First-principles data

Formula; Space group; Case; Method; Remark; Result
GaGe2Sb; I-42d; -; GGA-PBEsol; -; V/N 25.9 Å^3/atom
Y2HfP3; I4/mmm; (100) surface, 11.6 Å film; r²SCAN; -; γ_surf 1.51 J m-2
PdGeTe; P213; neutral Pd-on-Te antisite defect (PdTe), 24-atom host supercell; r²SCAN; -; "mean outward displacement of first-shell atoms from the defect site -0.155 Å; largest host-atom relaxation distance 0.779 Å"
In2B2PAs3; Cm; -; LDA; doubtful: it includes the strain energy of another functional's geometry; formation enthalpy 0.18 eV/atom
Ti2Nb3N5; I4/mmm; (110) slab, 8.6 Å thick film; BEEF-vdW; -; density of states within about 0.2 eV of the Fermi energy 0.457 states/eV per atom
Ba2UMnS4O2; I4/mmm; -; HSE; -; calculated VBM–CBM gap 1.62 eV
Sc3Cu7Zn2; R-3m; -; LDA; doubtful: it includes the strain energy of another functional's geometry; formation enthalpy -0.23 eV/atom
ThCrS3; Pnma; (001) slab, 8.8 Å thick film; HSE; "not the ground state; doubtful"; CBM depth below vacuum 3.90 eV
Mo3Cr4; I4/mmm; (110) slab, 8.4 Å thick film; HSE; -; electron work function 4.74 eV
Ba2GeAs2; P21/c; Sb substitutional on Ge (SbGe), substitution level 1/8; N12; doubtful: it includes the strain energy of another functional's geometry; substitutional energy 0.52 eV
Gd2NCl3; Pbcn; neutral Cl vacancy (4-fold site), 24-atom cell, from the pure elements; SevenNet-l3i5 (machine-learned potential); -; formation enthalpy 3.12 eV
Ca6Mg5Al; Immm; (001) slab, 8.2 Å thick film; r²SCAN; -; electron work function 3.24 eV